DFT results

Task: estimate the r²SCAN result for a Ga atom (bonded to 4 O; 3.65 Å from the defect) at an O vacancy holding two H (charge 0; as two H on metals; the missing O was bonded to 2 Ga and 1 Zn; nearest metals Ga at 1.7 Å, Ga at 1.9 Å, Zn at 3.4 Å, In at 3.9 Å and Ga at 4.1 Å) in amorphous InGaZnO₄ with a low mass density of 5.24 g cm⁻³ (remark: such values missed their lab check; a learned potential made the glass).
Answer: ⁷¹Ga quadrupole coupling constant (C_Q) -10.2 MHz and asymmetry parameter η of the electric field gradient tensor 0.46

Q: What does DD-r2SCAN give for Si on B's site in BN [F-43m] (in its lowest form at each charge) (remark: not checked against measurements)?
A: The isotropic elastic dipole in charge state +1 with the Fermi level at the VBM (positive for lattice expansion) is 17.2 eV.

Q: What does r²SCAN give for the Co interstitial in Ga1 N1 (lowest formation energy configuration for each q) (remark: not checked against measurements)?
A: The defect relaxation volume in charge state +2 at E_F = E_VBM is 12.0 Å^3, the defect relaxation volume in charge state +2 at E_F = E_CBM is 23.4 Å^3, the dE_f/dε_∥ ((001) biaxial strain, tension positive, charge state +2, E_F = E_VBM) is -303 meV/% and the formation energy strain slope, uniaxial tension ∥ [100], q = +2, E_F − E_VBM = 0 is -102 meV/%.

Q: What does RPBE//rev-vdW-DF2 give for Cl3 Mo1 O1 [P2₁/c] (remark: not checked against measurements; has imaginary modes; open d shells are described poorly without a U)?
A: The Gibbs free energy of formation at 200 °C in the harmonic approximation, from solid Mo, O₂ gas at 1 bar and Cl₂ gas at 1 bar is -0.797 eV atom⁻¹, the Gibbs free energy of formation at 300 °C in the harmonic approximation, from solid Mo, O₂ gas at 1 bar and Cl₂ gas at 1 bar is -0.736 eV atom⁻¹ and the Gibbs free energy of formation at 400 °C in the harmonic approximation, from solid Mo, O₂ gas at 1 bar and Cl₂ gas at 1 bar is -0.677 eV atom⁻¹.

Q: What does rev-vdW-DF2//r2SCAN+rVV10 give for the reaction Hf(MeCp)2Me(OMe) → Hf(MeCp)2(OMe)* + Me* (Hf(MeCp)2Me(OMe) = methoxo(methyl)bis(methylcyclopentadienyl)hafnium) at a full inhibitor layer of butylphosphonic acid (bound by BuPO3H2 → PC4H10O3* + ½ H2; 5.4 per nm²) on bare W(110) (1.48 nm² cell) (remark: not checked against measurements; a surface atom is drawn up, over an unknown barrier; from a constrained structure, not a true saddle; its electronic state is in doubt; the inhibitors move aside, over an unknown barrier)?
A: The apparent barrier (transition state vs. separated reactants) is 11.59 eV, the barrier height measured from the adsorbed state is 12.14 eV and the change in transition-state energy on inhibition, inhibited minus uninhibited, most favourable site on each surface is 14.13 eV.

Task: estimate the r²SCAN result for Sn-doped Si₃Ge (P-4m2, 1.5×10²¹ cm⁻³, 12.5% of Ge sites substituted) (ordered alloy host at its undoped r2SCAN lattice constants, with a periodic neutral impurity array) (remark: not checked against measurements).
Answer: mean lattice strain Δa/a on cell relaxation 0.506 %, c-axis lattice strain upon cell relaxation 0.525 %, strain normal to the c axis if the cell were allowed to relax 0.496 %, (Δa/a)/N_dopant 3.35 Å^3 and computed ΔE_g from dopant-induced strain only 0.032 eV

Q: What does optB88-vdW//r2SCAN+rVV10 give for the reaction O-H* + RuCp2 → O-Ru(C5H5)* + CpH (RuCp2 = bis(cyclopentadienyl)ruthenium) on amorphous SiO2 with 4.1 OH per nm² (1.45 nm² cell) (remark: r2SCAN+rVV10 missed its lab check on barriers; one patch of a glass that a learned potential made; the reference surface relaxed to a lower form; the slab has a lower form)?
A: The apparent barrier (transition state vs. separated reactants) is 0.25 eV.

Q: What does LAK on r2SCAN geometries give for an O atom (bonded to 3 Ga; 3.61 Å from the defect) at interstitial H (charge -1; as a hydroxyl; nearest metals Ga at 2.5 Å, Ga at 2.6 Å, Ga at 2.6 Å, Ga at 2.7 Å and Ga at 3.0 Å) in amorphous-phase Ga₂O₃ (remark: such values missed their lab check; a learned potential made the glass; metals trap two of the electrons, and in HSE06 such forms are almost never as stable as charge +1)?
A: The nuclear quadrupole coupling constant C_Q of ¹⁷O is 4.01 MHz.

Task: estimate the RPBE//rev-vdW-DF2 result for C15 HfZn₂ (remark: not checked against measurements).
Answer: formation enthalpy at 298 K including harmonic vibrational contributions -0.198 eV atom⁻¹

Q: What does RPBE-D3//r2SCAN+rVV10 give for O₃(ads) on freestanding ML-MoS₂ (molecularly adsorbed at 0.72 per nm²) (remark: not checked against measurements; at best metastable, as a reacted form is lower in r2SCAN+rVV10)?
A: The adsorption energy E_ads (negative = exothermic) is -0.19 eV.

Task: estimate the r2SCAN-D4/SMD//B3LYP-D4 with 12 explicit outer waters result for the aqueous half-reaction [Ru(C6H5N3)(H2O)5]³⁺ + e⁻ ⇌ [Ru(C6H5N3)(H2O)5]²⁺ (ligand, in any protonation state: benzotriazole) (remark: the method's mean absolute error on like measurements is 0.30 V; a structure keeps a stray imaginary mode).
Answer: standard reduction potential vs. SHE 0.23 V

Q: What does PBE0-D3(BJ) give for the gas-phase reaction AlMe2Et → AlHMe2 + C2H4 (remark: not checked against measurements)?
A: The enthalpy of reaction at 298 K is 134.1 kJ mol⁻¹ and the entropy change of the reaction at 298 K and 1 bar is 130 J/(mol K).

Q: What does harmonic transition-state theory on RPBE//rev-vdW-DF2 give for cyclo[C(CH₃)(SiI)CHCHCHCH]* → cyclo[C(CH₃)(Si)CHCHCHCH]* + I* on Si-terminated PtSi(011) (b < a < c) (remark: the saddle has no imaginary mode on a rigid slab)?
A: The base-10 logarithm of the forward reaction rate constant in s⁻¹ at 200 °C is 12.4, the base-10 logarithm of the forward reaction rate constant in s⁻¹ at 300 °C is 12.4, the base-10 logarithm of the forward reaction rate constant in s⁻¹ at 400 °C is 12.4 and the log10 k_b (s⁻¹ per site, unit coverages) at 300 °C is 6.4.

Task: estimate the HSE06 on r2SCAN geometries result for P63mc GaN containing 2.7×10²¹ cm⁻³ of Mg_Ga substitutional defects (6.25% of Ga sites) (periodically repeated neutral dopants, lattice constants fixed at the undoped r2SCAN values, no SOC) (remark: not checked against measurements).
Answer: rms hole–impurity matrix element times supercell volume at momentum transfer 0.61 Å⁻¹, 0.17 eV from the band edge 34 eV Å³

Q: What does r2SCAN ΔSCF on r2SCAN+rVV10 geometries give for a surface O atom (bonded to 4 La; 1.0 Å below the adsorbate-free surface's top heavy atom) beside the adsorbed product of the step Hf(NMe2)4 → Hf(NMe2)3* + NMe2* on bare hexagonal La2O3(0001) (coverage 0.83 per nm²) (remark: its lab check passed, but had no case like this; the substrate's O line converged slowly; the product may have lower forms)?
A: The initial-state part of BE(O 1s) − BE(substrate O 1s) is -0.27 eV.

Q: What does r2SCAN+rVV10 give for In incorporated on the W sublattice in tungstenite (WS₂) [P6₃/mmc]?
A: The nearest-neighbour In–S distance, charge state 0 is 2.55 Å, the indium displacement from the lattice site in the 0 charge state is 0.06 Å, the nearest-neighbour In–S distance, charge state -2 is 2.53 Å and the indium displacement from the lattice site in the -2 charge state is 0.05 Å.